DFT results

Q: What does GGA-PBEsol give for a selenium substitutional on oxygen in rubidium lithium oxide (RbLiO) (space group Pnma) (1-in-8 replacement)?
A: The computed widest band gap in the vicinity of the Fermi level is 2.214 eV and the computed HOMO-LUMO gap is 2.214 eV.